PBEsol predicts that Ag2Bi2S3Te3 (Cm) has a volume of 28 Å³ per atom.